DFT results

| Crystal | Symmetry | System | Method | Surface energy [J/m²] | experimental value |
|---|---|---|---|---|---|
| BaCoMnGe2 | Fdd2 | (010) surface, 8.0 Å film | SevenNet-0 (machine-learned potential) | 0.84 | - |
| Fe (elemental iron) | Fm-3m | (111) surface, slab thickness = 5.9 Å | PET-OMat-S (machine-learned potential) | 2.53 | Fe (Im-3m): mean surface energy = 1.95 J/m² (in ultra high vacuum or helium) |
| Si3CGe2 | P3m1 | (11-20) surface, slab thickness = 7.3 Å | PET-OMat-S (machine-learned potential) | 0.59 | - |
| BaSeS | Cc | (010) surface, slab thickness = 7.4 Å | GGA-PBE | 0.54 | - |